Formula, Space group, System, Theory, Phonon thermal conductivity along the a axis [W/(m K)], b-axis lattice thermal conductivity [W/(m K)], Phonon thermal conductivity parallel to c [W/(m K)]
Rb2NaMnO4, P2_1/m, at 300 K, r2SCAN+U, 0.75, 0.76, 0.70